HISS predicts that Ta6W5Ru intermetallic (space group #71) has an electronic DOS in a window of about ±0.4 eV centered on the Fermi energy of 0.482 states/eV per atom.
HLE17 predicts that BaFe2N4O14 (space group #15) (remark: doubtful) has a largest single-site spin moment (m_max) of 3.623 μB.
HSE06 predicts that Al2Ti2O7 (space group C2/c) (at 3 GPa) has a computed direct gap Eg,dir of 5.355 eV.
PBEsol gives Mn3Fe3PdNi intermetallic (space group #63) (1.5 GPa) a volume per atom of 12 Å³ per atom.